triclinic CuNb$_2$S$_5$O (space group No. 1), +4.5% uniaxial strain along [010]
functional: GGA-PBEsol
V/N: 21.0 A^3/atom

trigonal Ga$_2$AlN$_2$P (space group No. 156), -2% biaxial strain in the (11-20) plane
functional: GGA-PBEsol
V/N: 13.4 A^3/atom